{"formula": "AuIrSe2", "sg": "R-3m", "case": "on the lattice of AuIrS2", "xc": "vdW-DF3-opt1", "theoretical Eg [eV]": 0.74}
{"formula": "CuAu-ordered copper indium sulfide", "xc": "PET-OMat-S+D3(BJ) (machine-learned potential)", "bulk modulus B0 [GPa]": 73, "experiment": "CuInS2 (chalcopyrite, I-42d): bulk modulus 71.1 GPa"}
{"formula": "Y2Se3", "sg": "Fddd", "case": "on the lattice of Y2S3", "xc": "HSE06", "remark": "without LO-TO splitting", "highest optical phonon frequency at Γ [cm^-1]": 256}
{"formula": "Sn6Cu3NiCo2", "sg": "R-3", "xc": "HSE06", "theoretical Eg [eV]": 0.00}
{"formula": "ordered Hg0.2Zn0.8Te", "sg": "R3m", "xc": "Stillinger-Weber (force field)", "remark": "without LO-TO splitting", "highest optical phonon frequency at Γ [cm^-1]": 275}
{"formula": "ordered Ga0.5Al0.5P", "sg": "P2/m", "xc": "PBEsol", "remark": "without LO-TO splitting", "highest optical phonon frequency at Γ [cm^-1]": 464}
{"formula": "Li2O", "sg": "Fm-3m", "case": "+4.5% uniaxial strain along [001], other dimensions held", "xc": "r2SCAN", "average nearest-neighbor distance ⟨dNN⟩ [Å]": 2.010, "min. Li–1NN distance [Å]": 2.010, "longest Li–X distance (X = first-shell neighbor) [Å]": 2.010}
{"formula": "BeMgGe2As4", "sg": "I-4", "xc": "PBEsol+D3", "conduction-band effective mass [mₑ]": 0.19}